Computed values

* Ca2MnN2 in C2/m: DFT-r2SCAN (remark: not the ground state; doubtful: the cell isn't fully relaxed) mean atomic volume 15.5 Å3/atom
* Rh₇Ir in No. 225: PET-OMat-S (machine-learned potential) mean atomic volume 14.1 Å3/atom
* copper germanide in No. 221: vdW-DF3-opt2 mean atomic volume 12.4 Å3/atom
* MgPb₂Se₂Te in No. 71: DFT-PBEsol mean atomic volume 27.3 Å3/atom